{"formula": "La3 S1 Se2 Te3 Tl3", "sg": "Cm", "xc": "r2SCAN meta-GGA", "formation energy [eV atom⁻¹]": -1.53}
{"formula": "Cu1 Ga1 Pd2", "sg": "P4/mmm", "xc": "DFT (PBEsol)", "elastic Debye temperature θD [K]": 362.2}
{"formula": "TaNbNi2", "sg": "P4/mmm", "xc": "DFT (PBEsol)", "N(E) within ~0.2 eV of EF [states/eV per atom]": 0.972, "average Fermi velocity [10⁵ m/s]": 3.909, "Hill shear modulus [GPa]": 53.66, "E_VRH [GPa]": 148.8, "C11 [GPa]": 315.1, "C12 [GPa]": 154.7}
{"formula": "TaVGa2", "sg": "Amm2", "case": "+0.8% biaxial strain in the (001) plane", "xc": "r2SCAN meta-GGA", "maximum first-shell bond length around vanadium [Å]": 3.346}
{"formula": "Sc6Bi2SbS3", "sg": "C2/m", "case": "-1.6% uniaxial strain along [010]", "xc": "MACE-MPA-0 (machine-learned potential)", "remark": "without LO-TO splitting", "maximum zone-center phonon frequency (no LO-TO splitting) [cm^-1]": 294}
{"formula": "HfZrV2Ge2", "sg": "I4mm", "xc": "mBEEF", "N(E) within ~0.2 eV of EF [states/eV per atom]": 0.502}
{"formula": "Ti5Pt3", "sg": "P4/mmm", "xc": "PET-OMat-S (machine-learned potential)", "formation energy [eV atom⁻¹]": -0.72}
{"formula": "Se2 Sn1 Sr1", "sg": "R-3m", "xc": "r2SCAN meta-GGA", "lowest optical phonon frequency at Γ (imaginary shown as negative) [cm^-1]": 38.13}
{"formula": "Al1 Ru2 Sc1", "sg": "Fm-3m", "xc": "vdW-DF3-opt2", "formation energy [eV atom⁻¹]": -0.56}
{"formula": "N3 Ti4", "sg": "Cmmm", "case": "-2.25% uniaxial strain along [010]", "xc": "r2SCAN meta-GGA", "maximum first-shell bond length around titanium [Å]": 2.130, "mean transverse normal strain [%]": 0.770}
{"formula": "Au3 La2 Sb1", "sg": "Pmm2", "xc": "r2SCAN meta-GGA", "crystallographic density Dx [g/cm³]": 10.63, "mean NN distance [Å]": 2.917, "cell length a [Å]": 4.004, "b-axis length [Å]": 4.606, "lattice constant c [Å]": 8.386, "average distance from the Sb site to its 3 nearest neighbors [Å]": 2.744}
{"formula": "Cd3 S2 Te4 Zn3", "sg": "P3m1", "case": "+3.38% shear strain between [1-100] and [0001]", "xc": "CAM-B3LYP", "calculated band gap Eg [eV]": 3.38}
{"formula": "In2TaNbO8", "sg": "P2", "xc": "DFT (PBEsol)", "remark": "without LO-TO splitting", "maximum zone-center phonon frequency (no LO-TO splitting) [cm^-1]": 796}
{"formula": "Al4 Cu1 Rh3", "sg": "P4/mmm", "xc": "optPBE-vdW", "V/N [Å³ per atom]": 13.6}
{"formula": "ordered In0.125Ga0.875Se0.75S0.25", "sg": "P3m1", "case": "at 0.5 GPa", "xc": "PET-OMAD-S+D3(BJ) (machine-learned potential)", "lowest optical phonon frequency at Γ (imaginary shown as negative) [cm^-1]": 17.48}
{"formula": "YAgS2", "sg": "P2/m", "xc": "Hartree-Fock", "calculated band gap Eg [eV]": 9.31}
{"formula": "Au1 C2 N3", "sg": "Cmcm", "xc": "rVV10", "V/N [Å³ per atom]": 14.2}
{"formula": "ordered Mg0.5Hg0.5Se0.5Te0.5", "sg": "Cm", "xc": "DFT (PBEsol)", "Hill shear modulus [GPa]": 12.04, "E_VRH [GPa]": 33.00, "frequency of the highest optical mode at Γ in the computed cell [cm^-1]": 279.2, "VRH Poisson's ratio": 0.370, "longitudinal wave velocity of the polycrystalline aggregate [km s⁻¹]": 3.163, "polycrystalline transverse sound velocity [km s⁻¹]": 1.436}
{"formula": "N7 Sc4 Y3", "sg": "R3m", "xc": "PET-OMat-S (machine-learned potential)", "C44 [GPa]": 129.0, "VRH Poisson's ratio": 0.199, "longitudinal wave velocity of the polycrystalline aggregate [km s⁻¹]": 8.317, "polycrystalline transverse sound velocity [km s⁻¹]": 5.096, "elastic Debye temperature θD [K]": 714.5}
{"formula": "Ta4NbVN6", "sg": "P-6", "xc": "DFT (PBEsol)", "compression modulus [GPa]": 314}
{"formula": "hexagonal WC", "sg": "P-6m2", "case": "+3% biaxial strain in the (11-20) plane, other dimensions held", "xc": "PET-MAD-S 1.6 (machine-learned potential)", "lowest optical phonon frequency at Γ (imaginary shown as negative) [cm^-1]": 519.5}
{"formula": "ordered In0.8Al0.2P0.8As0.2", "sg": "Imm2", "xc": "HSE06 hybrid DFT", "remark": "doubtful: it includes the strain energy of another functional's geometry", "formation energy [eV atom⁻¹]": -0.40}
{"formula": "Ir1 K1 S2", "sg": "P-3m1", "xc": "MS1", "effective mass of electrons [m₀]": 0.46}
{"formula": "EuPd2Pt2Ag", "sg": "Imm2", "xc": "WC", "total magnetic moment per atom [μ_B/atom]": 1.11}